When the (113) surface of TaNbW (Fmm2) is calculated with r²SCAN, the γ_surf is 2.73 J/m^2.

When the (101) surface plane of RbPdCd3 (Imma, orthorhombic) is calculated with r²SCAN (remark: perhaps lowered by a distortion), the γ_surf is 0.47 J/m^2.

We ran r²SCAN on the (001) surface of Sc5Te8 (C2/m) and found that its γ_surf is 0.42 J/m^2.

We ran r²SCAN on the (211) surface plane of CaCu2O4 (I41/a, tetragonal) (remark: may be polar) and found that its γ_surf is 1.40 J/m^2.

We ran PBEsol on the (100) surface plane of HfZnAl (Imma, orthorhombic) and found that its γ_surf is 1.99 J/m^2.

When the (101) surface of Ag2SnTe3 (Imm2) is calculated with r²SCAN+rVV10, the γ_surf is 0.40 J/m^2.

We ran r²SCAN on the (100) surface plane of Cu2SiSeS2 (Cmc21, orthorhombic) and found that its γ_surf is 0.30 J/m^2.

We ran r²SCAN on the (20-21) surface of TmNi3Ga2 (P6/mmm) (no spin) and found that its γ_surf is 1.71 J/m^2.

We ran r²SCAN+rVV10 on the (107) surface plane of La3Ga4Ge4 (Immm, orthorhombic) and found that its γ_surf is 0.69 J/m^2.

We ran RPBE on the (013) surface plane of MoPt2-type WPt2 and found that its γ_surf is 2.11 J/m^2.

When the (210) surface of Y3InC (Pm-3m) is calculated with r²SCAN+rVV10, the γ_surf is 1.73 J/m^2.

We ran r²SCAN+rVV10 on the (011) surface of La7Ru3 (Pnma) and found that its γ_surf is 0.94 J/m^2.

We ran r²SCAN on the (10-11) surface plane of lanthanum formate (La(HCO2)3) (R3m, rhombohedral) and found that its γ_surf is 0.40 J/m^2.

We ran r²SCAN+rVV10 on the (11-22) surface plane of AlB2-type yttrium diboride (P6/mmm, hexagonal) and found that its γ_surf is 2.22 J/m^2.

When the (100) surface of NiPdTe (Pnma) (no spin) is calculated with r²SCAN, the γ_surf is 0.81 J/m^2.

When the (01-18) surface plane of Fe6CoGe (R3m, rhombohedral) is calculated with r²SCAN, the γ_surf is 2.21 J/m^2.

When the (103) surface plane of PrPd2As2 (I4/mmm, tetragonal) is calculated with r²SCAN, the γ_surf is 0.66 J/m^2.

When the (0001) surface plane of Ca7Cu16SnS16 (P-3m1, trigonal) is calculated with r²SCAN, the γ_surf is 0.41 J/m^2.

When the (110) surface plane of TiTa3B4 (Pmm2, orthorhombic) is calculated with r²SCAN, the γ_surf is 3.43 J/m^2.

We ran r²SCAN on the (110) surface plane of FeCoSi2 (P21, monoclinic) and found that its γ_surf is 2.23 J/m^2.

When the (101) surface plane of Ag16Mg7CdGe8O32 (I-4, tetragonal) is calculated with r²SCAN, the γ_surf is 0.82 J/m^2.

When the (01-12) surface plane of Ni2Ga2Ge (P-3m1, trigonal) (NSP calculation) is calculated with PBEsol, the γ_surf is 1.21 J/m^2.

When the (100) surface plane of Ca2PN3 (Cmc21, orthorhombic) is calculated with r²SCAN, the γ_surf is 0.88 J/m^2.

When the (102) surface plane of ZrGeTe3 (Pnma, orthorhombic) is calculated with r²SCAN, the γ_surf is 0.07 J/m^2.

We ran r²SCAN+rVV10 on the (0001) surface plane of Na2Pb2S3 (R-3m, rhombohedral) and found that its γ_surf is 0.34 J/m^2.

We ran r²SCAN on the (02-21) surface plane of Mn2Ga2Si (P-3m1, trigonal) and found that its γ_surf is 1.30 J/m^2.

When the (100) surface of CaY2S4 (Pnma) is calculated with r²SCAN, the γ_surf is 0.53 J/m^2.

We ran r²SCAN+rVV10 on the (001) surface of Ag3BiTe4 (C2/m) and found that its γ_surf is 0.35 J/m^2.

We ran r²SCAN+rVV10 on the (110) surface of Tl2Mg3Cl8 (C2/m) and found that its γ_surf is 0.25 J/m^2.

We ran r²SCAN+D4 on the (0001) surface plane of niobium ditelluride (NbTe2) (P63/mmc, hexagonal) and found that its γ_surf is 0.14 J/m^2.

We ran r²SCAN on the (211) surface plane of ZrCuAu (I4mm, tetragonal) and found that its γ_surf is 1.67 J/m^2.

When the (012) surface plane of Ho2NiSi3 (Fmmm, orthorhombic) (NSP calculation) is calculated with r²SCAN, the γ_surf is 1.45 J/m^2.